DFT results

La₄Ag₃Zn intermetallic in P4/mmm, under 8 GPa by HSE06 → average volume per atom 24.7 A^3/atom